Computed values

At the r2SCAN meta-GGA level, Co substituting for Cu in Ca2Pt3Cu in R-3m (1 in 4) shows a substitutional energy of 0.35 eV. At the HSE12s level, a neutral interstitial O atom (O_{i}) in Bi3GaAg3S8 in R-3m, #166 (30-site supercell) shows a density of states N(E) averaged over approximately EF ± 0.4 eV of 0.239 states/eV per atom. According to DFT (PBEsol), Lu2La2Te2SeS in P2/m, #10 has an aggregate compressional wave velocity VP of 3.818 km s⁻¹, a transverse elastic wave velocity in the polycrystal of 1.983 km s⁻¹ and a Debye temperature ΘD from the average sound velocity of 221.9 K. According to MACE-MPA-0 (machine-learned potential), Y on the In site (YIn) in GaInO3 II (1 in every 6 substituted) has a substitutional energy of -4.81 eV.